| Formula | System | Theory | Remark | Energy of the segregated solute minus that of the solute on a substitutional site in bulk Mo [eV] |
|---|---|---|---|---|
| Ni-doped Σ9 (221)[1-10] symmetric tilt grain boundary in bcc Mo | one solute per 0.89 nm² of GB, occupying the most loosely packed Mo site | r2SCAN | this method missed its lab check | -0.19 |
| V at the Mo(001)/TiN(001) coincidence interface | solute substitution for Mo at a distance of 3.1 Å from the interface plane, one solute per 0.79 nm², 8:9 surface-cell coincidence, 45° rotation, strain on TiN -0.7% and -0.7% | r2SCAN | not checked against measurements; an idealized interface, with no sites tried inside the TiN | 0.12 |